DFT results

Q: What does RPBE give for the Ni2Gd7Te2 (011) surface [Imm2]?
A: The DFT-RPBE adsorption energy E_ads of H is -0.83 eV.

Task: estimate the RPBE result for the Cu3AsTe4 (111) surface [P-43m].
Answer: DFT-RPBE adsorption energy E_ads of H 0.18 eV, DFT-RPBE adsorption energy E_ads of Cl -0.02 eV and DFT-RPBE ΔΔE_ads(H − Cl) 0.19 eV

Task: estimate the RPBE result for the (110) surface of MgRu2O6 [P42/mnm].
Answer: DFT-RPBE adsorption energy E_ads of H -1.752 eV

Task: estimate the RPBE result for the Pd2Fe (001) surface [I4/mmm].
Answer: DFT-RPBE adsorption energy E_ads of H -0.06 eV, DFT-RPBE adsorption energy E_ads of S -1.048 eV and DFT-RPBE ΔΔE_ads(H − S) 0.99 eV

Q: What does RPBE give for the (10-10) surface of Sc5MgGa3 [P63/mcm]?
A: The DFT-RPBE adsorption energy E_ads of H is -1.20 eV, the OH adsorption energy (RPBE) is -2.71 eV and the H adsorption energy minus OH adsorption energy (RPBE) is 1.51 eV.

Q: What does RPBE give for the (010) surface of Hg3TeS2 [Imm2] (remark: relaxed again to a volume 10% larger than its try's)?
A: The DFT-RPBE adsorption energy E_ads of H is 0.20 eV.

Q: What does RPBE give for the Pd9Ca2Ge3 (10-1) surface [C2/c]?
A: The DFT-RPBE adsorption energy E_ads of H is -0.34 eV.

Q: What does RPBE give for the ordered TiTa0.5Nb0.5 (110) surface [Fm-3m] (slab: large)?
A: The DFT-RPBE adsorption energy E_ads of H is -0.985 eV.